Compound & Symmetry & Method & Energy separation ΔE to the next valence band [eV] \\
\hline
orthorhombic NaHf2N3 & Cmcm & r2SCAN meta-GGA & 0.12 \\